Calculated properties

r2SCAN+U predicts that MnBaF5 [No. 19] has an E_hull of 0.0 meV per atom and a volumetric mass density of 4.79 g cm⁻³.
r2SCAN meta-GGA predicts that scheelite SrWO4 [I41/a] has a single-axis rms displacement u_rms (Sr, 0 K) of 0.040 angstrom, a single-axis rms displacement u_rms (W, 0 K) of 0.031 angstrom and a single-axis rms displacement u_rms (O, 0 K) of 0.061 angstrom.